Simulation summary

a constant relaxation time in r2SCAN with spin-orbit coupling gives tetragonal Hg2SeS in P-4m2 a S (undoped, T = 300 K) of -50 uV/K and a CRTA Seebeck coefficient α at a p-type carrier density of 10²⁰ cm⁻³ and 300 K of 158 uV/K. a constant relaxation time in r2SCAN with spin-orbit coupling gives PrP in Fm-3m a S (undoped, T = 300 K) of -4 uV/K, a Seebeck coefficient at room temperature and an electron concentration of 10²⁰ cm⁻³ in the constant relaxation time approximation of -8 uV/K and a CRTA Seebeck coefficient α at a p-type carrier density of 10²⁰ cm⁻³ and 300 K of -1 uV/K. a constant relaxation time in r2SCAN with spin-orbit coupling predicts that orthorhombic KCuZrTe3 in Cmcm (temperature: 300) has a S (undoped, T = 300 K) of -37 uV/K. a constant relaxation time in PBEsol with spin-orbit coupling gives Li2TbIn in Fm-3m (temperature: 300) a S (undoped, T = 300 K) of -14 uV/K. a constant relaxation time in r2SCAN with spin-orbit coupling gives trigonal NaLiZn2Bi2 in P-3m1 (temperature: 300) a S (undoped, T = 300 K) of -46 uV/K. a constant relaxation time in LDA with spin-orbit coupling gives rhombohedral Li4CeSn2 in R-3m (temperature: 300) a S (undoped, T = 300 K) of 253 uV/K. a constant relaxation time in PBEsol with spin-orbit coupling predicts that CaTbBiTe in P4/mmm (temperature: 300) has a S (undoped, T = 300 K) of -7 uV/K. a constant relaxation time in r2SCAN with spin-orbit coupling gives cubic TbNbRu2 in Fm-3m (temperature: 300) a S (undoped, T = 300 K) of -7 uV/K.